Computed values

Q: What does DFT-HSE06 give for Cs3NaMoWO8 (P3m1)?
A: The density is 4.647 g/cc, the mean NN distance is 2.093 angstrom, the lattice parameter a is 6.422 angstrom, the lattice constant c is 8.298 angstrom, the average distance from Mo to its 4 nearest neighbors is 1.760 angstrom and the average distance from W to its 4 nearest neighbors is 1.775 angstrom.

Task: estimate the DFT-r2SCAN result for In4GaP3Sb2 (R3m) (remark: without LO-TO splitting).
Answer: highest phonon wavenumber at q = 0 (without LO–TO splitting) 321 cm⁻¹